r2SCAN run on SnBeAsP in #24 finished: density = 4.61 g/cm³, energy above competing phases = 8 meV/atom, cohesive energy = 3.60 eV/atom
rev-vdW-DF2 run on YSe3 in #63 finished: density = 5.83 g/cm³, energy above competing phases = -8 meV/atom, states at Fermi level = 0.202 per eV per atom
r2SCAN run on GaNiZr4 in #124 finished: density = 7.02 g/cm³, energy above competing phases = 28 meV/atom, cohesive energy = 5.43 eV/atom, states at Fermi level = 0.93 per eV per atom
r²SCAN+rVV10 run on Pb3Gd in #221 finished: density = 11.47 g/cm³, energy above competing phases = 3 meV/atom, cohesive energy = 3.80 eV/atom, states at Fermi level = 0.67 per eV per atom